DFT results

We ran r2SCAN+rVV10 on a surface Mo atom (bonded to O and 10 Mo, and to 2 C of the adsorbate; 0.9 Å below the adsorbate-free surface's top heavy atom) beside intact adsorbed tricarbonyl(1,3-cyclohexadiene)ruthenium on Mo(110) with half a monolayer of O adsorbed at three-fold hollows in a (2×1) pattern (surface concentration Γ = 0.89 nm⁻²) (remark: at best metastable, as a reacted form is lower) and found that its internuclear distance of the molybdenum-oxygen bond is 2.12 Å, its shortest Mo-Mo bond distance is 2.60 Å, its upper end of the Mo–Mo bond-length range is 3.33 Å, its min. Mo-C bond length (C in adsorbate) is 2.33 Å and its maximum Mo–C bond distance to the adsorbate is 2.34 Å.